{"compound": "GaB₅N₆", "space_group": "P-62m", "system": "-1.6% biaxial strain in the (11-20) plane", "method": "GFN1-xTB (tight binding)", "remark": "doubtful: it relaxed to a cell whose proportions differ from the given one's by over 8%", "volume per atom [Å³ per atom]": 10.3}
{"compound": "HgZnSeTe", "space_group": "R3m", "system": "-2% biaxial strain in the (10-10) plane", "method": "PET-MAD-S 1.6 (machine-learned potential)", "volume per atom [Å³ per atom]": 28.4}